compound	space group	case	theory	remark	result
Cd2SnS2Se	P3m1	-	r²SCAN	-	enthalpy of formation -0.61 eV per atom
α-tellurium dioxide	P4₁2₁2	iridium substitutional on tellurium, 1-in-8 replacement	rev-vdW-DF2	doubtful: it includes the strain energy of another functional's geometry	energy of substitution 2.70 eV
InCu₈	I4/mmm	-	r²SCAN	-	cell parameter a 7.798 Å; length of lattice vector c 3.703 Å; mass per unit volume 9.191 g cm⁻³; average nearest-neighbor distance ⟨dNN⟩ 2.502 Å; shortest interatomic distance 2.480 Å
(100)-oriented sodium aurate surface	Cmcm	5.4 Å thick film	DFT-LDA	doubtful: it includes the strain energy of another functional's geometry	specific surface energy 0.38 J m-2
Pb₄SSeTe₂	Pm	neutral lead vacancy defect (next to 1 S), 32-atom cell, chemical potentials of the pure elements	HSE	doubtful: it includes the strain energy of another functional's geometry	defect formation enthalpy ΔHf 1.87 eV
Ti2Rh2AsP	P-4m2	-	HSE	-	mass per unit volume 7.084 g cm⁻³; average nearest-neighbor distance ⟨dNN⟩ 2.486 Å; average distance from As to its 4 nearest neighbors 2.517 Å; average distance from P to its 4 nearest neighbors 2.471 Å
(110)-oriented Ni₄PdSc₅ surface	P4/mmm	4.5 Å thick film	HSE	doubtful: it includes the strain energy of another functional's geometry	specific surface energy 1.23 J m-2
YRh4CuGa2	P4/mmm	neutral Rh-on-Ga antisite (8-fold site), 32-atom cell	HSE	-	N(E) within ~0.4 eV of EF 0.410 states/eV per atom
SnCoLa₃	Pm3̄m	-	GGA-PBEsol	-	N(E) within ~0.4 eV of EF 0.708 states/eV per atom
Ga2AlN2As	Pm	neutral Al-on-Ga antisite (site 3 of 4), 24-atom cell	GGA-PBEsol	-	N(E) within ~0.4 eV of EF 0.096 states/eV per atom
(001)-oriented CoLaGe₂ surface	Cmcm	6.3 Å thick film	HSE	doubtful: it includes the strain energy of another functional's geometry	specific surface energy 1.28 J m-2
Sc4Pd4SnPb	P4/m	-	GGA-PBEsol	-	N(E) within ~0.4 eV of EF 0.521 states/eV per atom; energy relative to the composition-weighted average of Sc₂Pd₂Sn and Sc₂Pd₂Pb in their P4/mbm forms -0.473 meV per atom
CaAlAsO	P63mc	(11-20) surface, 9.7 Å film	sX-LDA	-	IP 5.06 eV
(001)-oriented Rh₄MgSe₈ surface	F4̄3m	15.6 Å thick film	r2SCAN+SOC	-	electron work function 5.58 eV
ZnSn₂O₃	Pmmn	-	DFT-LDA	without LO-TO splitting	highest-frequency Γ mode without LO–TO splitting 563 cm-1
YScAsTe	R3m	(11-20) surface, 8.0 Å film	r2SCAN+D3(BJ)-ATM	-	theoretical energy gap 0.00 eV
(112̄0)-oriented Al₂VTi₃N₂ surface	P3m1	5.9 Å thick film	r2SCAN+D3(BJ)	-	N(E) within ~0.2 eV of EF 0.637 states/eV per atom
ZrHfN₂	P6̄m2	-	HSE	-	enthalpy of formation -1.78 eV per atom
CaMg6Zn6	P6/mmm	neutral Mg vacancy (12-fold site), 39-atom cell, from the pure elements	r²SCAN	-	defect formation enthalpy ΔHf 0.56 eV
(110)-oriented disilver trioxide surface	Fdd2	8.1 Å thick film	r²SCAN	-	average nearest-neighbor distance ⟨dNN⟩ 1.885 Å; film thickness measured between the outermost atomic centers 7.575 Å; shortest interatomic distance 1.310 Å
(100)-oriented WV₉ surface	P2₁/m	14.0 Å thick film	r2SCAN+SOC	-	theoretical energy gap 0.00 eV
KNaLiRhH6	F-43m	-	PET-OMAD-S (machine-learned potential)	-	average volume per atom 10.7 A^3/atom
Zr₆HfSc	Amm2	titanium substitutional on hafnium, 1-in-4 replacement	GGA-PBEsol	-	energy of substitution 0.21 eV
(001)-oriented cubic GaV₄Se₈ surface	-	10.0 Å thick film	PBEsol+DMFT	doubtful: the cells may differ in a second way, such as a distortion that only some of them made, so their differences needn't come from the stated change	maximum PM-phase persistent d-shell moment 2.258 μB; maximum equal-time d-shell moment 2.669 μB
RbLiSnF6	P312	(11-20) surface, 8.1 Å film	r²SCAN	-	specific surface energy 0.76 J m-2
Ga₃CoFe₂Zr₃	P6̄	-	r²SCAN	-	average volume per atom 15.3 A^3/atom
Au₂La	-	thin film exposing the (110) face, around 8 angstroms thick, outermost gold swapped out for platinum	BLYP	-	N(E) within ~0.2 eV of EF 0.567 states/eV per atom
HfGe₂Si₃N₈	R3̄m	indium substitutional on silicon, 1-in-6 replacement	GGA-PBEsol	-	energy of substitution 5.21 eV
NiPdGe	P6̄2m	-	MACE-MPA-0 (machine-learned potential)	-	bulk elastic modulus 155 GPa
(001)-oriented Sc₃GeTe₂ surface	Fddd	12.0 Å thick film	r2SCAN+SOC	-	electron work function 3.69 eV
Nb₂HfSi₂C₅	Cm	-	HSE	-	N(E) within ~0.4 eV of EF 0.249 states/eV per atom
HBiSe₂O₆	Cc	two-dimensional crystal, 3 ML	SCAN	doubtful	IP 5.80 eV